[r2SCAN+rVV10] Cs2TlGaCl6 (Fm-3m): field gradient Vzz (Cs) = 0.00 ×10²¹ V/m², field gradient Vzz (Tl) = 0.00 ×10²¹ V/m², field gradient Vzz (Ga) = 0.00 ×10²¹ V/m², field gradient Vzz (Cl) = 13.5 ×10²¹ V/m², field gradient's asymmetry (Cl) = 0.00, quadrupole coupling size (Cl) = 26.7 MHz
[DFT-r2SCAN] Sc₅Ru₄Cd (P4/mmm, tetragonal): field gradient Vzz (Cd) = -4.10 ×10²¹ V/m², field gradient's asymmetry (Cd) = 0.00
[DFT-r2SCAN] 1H-CaAlSi (P-6m2): field gradient Vzz (Ca) = 0.67 ×10²¹ V/m², field gradient's asymmetry (Ca) = 0.00, quadrupole coupling size (Ca) = 0.660 MHz, highest NQR line (Ca) = 0.141 MHz, field gradient Vzz (Al) = 1.01 ×10²¹ V/m², field gradient's asymmetry (Al) = 0.00
[r2SCAN+rVV10] Sn₂AsSe (I4₁/amd, tetragonal): field gradient Vzz (Se) = -7.02 ×10²¹ V/m², field gradient's asymmetry (Se) = 0.00
[r2SCAN+rVV10] C₆H₁₃Cl₂CoN₅O₄ (P1̄, triclinic): field gradient Vzz (Co) = 10.1 ×10²¹ V/m², field gradient's asymmetry (Co) = 0.70, quadrupole coupling size (Co) = 103 MHz, highest NQR line (Co) = 20.8 MHz
[DFT-r2SCAN] TiVMo₆ (P4/mmm, tetragonal): field gradient Vzz (Ti) = 0.31 ×10²¹ V/m², field gradient's asymmetry (Ti) = 0.00, quadrupole coupling size (Ti) = 1.83 MHz, highest NQR line (Ti) = 0.393 MHz, field gradient Vzz (V) = -0.29 ×10²¹ V/m², field gradient's asymmetry (V) = 0.00
[r2SCAN+rVV10] KLaGeSe₄ (P2₁, monoclinic): field gradient Vzz (K) = 0.86 ×10²¹ V/m², field gradient's asymmetry (K) = 0.30, quadrupole coupling size (K) = 1.25 MHz, highest NQR line (K) = 0.635 MHz, field gradient Vzz (La) = -6.79 ×10²¹ V/m², field gradient's asymmetry (La) = 0.46
[DFT-r2SCAN] K₃Tl₂AcO₆ (C2/m, monoclinic): field gradient Vzz (Tl) = 12.5 ×10²¹ V/m², field gradient's asymmetry (Tl) = 0.43, field gradient Vzz (Ac) = 35.4 ×10²¹ V/m², field gradient's asymmetry (Ac) = 0.90
[DFT-r2SCAN] LaYNi₂Si₂ (P3̄m1, trigonal): field gradient Vzz (La) = -13.3 ×10²¹ V/m², field gradient's asymmetry (La) = 0.00, quadrupole coupling size (La) = 66.4 MHz, highest NQR line (La) = 14.2 MHz, field gradient Vzz (Y) = -3.35 ×10²¹ V/m², field gradient's asymmetry (Y) = 0.00
[DFT-r2SCAN] Ni₂RhAl₃ (P4/mmm, tetragonal): field gradient Vzz (Ni) = -0.82 ×10²¹ V/m², field gradient's asymmetry (Ni) = 0.00, quadrupole coupling size (Ni) = 3.19 MHz, highest NQR line (Ni) = 1.60 MHz, field gradient Vzz (Rh) = 3.06 ×10²¹ V/m², field gradient's asymmetry (Rh) = 0.00
[DFT-r2SCAN] SrRh₂B₂ (I4/mmm, tetragonal): field gradient Vzz (Sr) = -9.08 ×10²¹ V/m², field gradient's asymmetry (Sr) = 0.00, quadrupole coupling size (Sr) = 67.0 MHz, highest NQR line (Sr) = 11.2 MHz, field gradient Vzz (Rh) = 9.55 ×10²¹ V/m², field gradient's asymmetry (Rh) = 0.00
[DFT-r2SCAN] Cu₇Ag (C2/m, monoclinic): field gradient Vzz (Ag) = 0.83 ×10²¹ V/m², field gradient's asymmetry (Ag) = 0.62
[r2SCAN+rVV10] LiGaZrCl6 (P-31c): field gradient Vzz (Cl) = 5.83 ×10²¹ V/m², field gradient's asymmetry (Cl) = 0.51, quadrupole coupling size (Cl) = 11.5 MHz, highest NQR line (Cl) = 6.00 MHz
[r2SCAN+rVV10] Na₂PbPuSe₄ (P2/m, monoclinic): field gradient Vzz (Pb) = 2.25 ×10²¹ V/m², field gradient's asymmetry (Pb) = 0.51
[r2SCAN+U+rVV10] CoSeO₃·H₂O (P2₁/c, monoclinic): field gradient Vzz (Co) = 9.88 ×10²¹ V/m², field gradient's asymmetry (Co) = 0.61, quadrupole coupling size (Co) = 100 MHz, highest NQR line (Co) = 20.6 MHz, field gradient Vzz (Se) = -36.4 ×10²¹ V/m², field gradient's asymmetry (Se) = 0.05
[r2SCAN+U] Ra2MnGe2O7 (P-421m): field gradient Vzz (Ra) = -19.6 ×10²¹ V/m², field gradient's asymmetry (Ra) = 0.62, field gradient Vzz (Mn) = 5.41 ×10²¹ V/m², field gradient's asymmetry (Mn) = 0.00, quadrupole coupling size (Mn) = 43.2 MHz, highest NQR line (Mn) = 12.9 MHz
[DFT-r2SCAN] ZrFeB₄ (Cmmm, orthorhombic): field gradient Vzz (Zr) = -1.25 ×10²¹ V/m², field gradient's asymmetry (Zr) = 0.61, quadrupole coupling size (Zr) = 5.33 MHz, highest NQR line (Zr) = 1.50 MHz, field gradient Vzz (Fe) = -0.58 ×10²¹ V/m², field gradient's asymmetry (Fe) = 0.80
[r2SCAN+U] Cd₂Ga₃CrO₈ (R3̄m, rhombohedral): field gradient Vzz (Cd) = -0.63 ×10²¹ V/m², field gradient's asymmetry (Cd) = 0.00, field gradient Vzz (Ga) = -3.81 ×10²¹ V/m², field gradient's asymmetry (Ga) = 0.05, quadrupole coupling size (Ga) = 15.8 MHz, highest NQR line (Ga) = 7.88 MHz
[r2SCAN+rVV10] Th6Sb3AsP2 (C2/m): field gradient Vzz (As) = 0.64 ×10²¹ V/m², field gradient's asymmetry (As) = 0.66, quadrupole coupling size (As) = 4.78 MHz, highest NQR line (As) = 2.56 MHz, field gradient Vzz (P) = 0.16 ×10²¹ V/m², field gradient's asymmetry (P) = 0.27
[DFT-r2SCAN] La2CuAg (Pmn21): field gradient Vzz (Cu) = -4.70 ×10²¹ V/m², field gradient's asymmetry (Cu) = 0.29, quadrupole coupling size (Cu) = 25.0 MHz, highest NQR line (Cu) = 12.7 MHz, field gradient Vzz (Ag) = -11.4 ×10²¹ V/m², field gradient's asymmetry (Ag) = 0.19
[DFT-r2SCAN] Prussian blue analogue CdPd(CN)₆: field gradient Vzz (Cd) = 0.00 ×10²¹ V/m², field gradient Vzz (Pd) = 0.00 ×10²¹ V/m², field gradient Vzz (C) = -4.13 ×10²¹ V/m², field gradient's asymmetry (C) = 0.00, field gradient Vzz (N) = -6.17 ×10²¹ V/m², field gradient's asymmetry (N) = 0.00
[r2SCAN+U] MgCrSF5 (P-1): field gradient Vzz (Mg) = 1.36 ×10²¹ V/m², field gradient's asymmetry (Mg) = 0.91, quadrupole coupling size (Mg) = 6.54 MHz, highest NQR line (Mg) = 1.76 MHz, field gradient Vzz (S) = -23.4 ×10²¹ V/m², field gradient's asymmetry (S) = 0.50
[DFT-r2SCAN] TiPt₃Zn₂ (P4/mmm, tetragonal): field gradient Vzz (Zn) = -1.03 ×10²¹ V/m², field gradient's asymmetry (Zn) = 0.00, quadrupole coupling size (Zn) = 3.02 MHz, highest NQR line (Zn) = 0.907 MHz
[DFT-r2SCAN] Mg₂GeO₄ (Fddd, orthorhombic): field gradient Vzz (Mg) = -2.97 ×10²¹ V/m², field gradient's asymmetry (Mg) = 0.07, quadrupole coupling size (Mg) = 14.3 MHz, highest NQR line (Mg) = 4.29 MHz, field gradient Vzz (Ge) = -6.00 ×10²¹ V/m², field gradient's asymmetry (Ge) = 0.50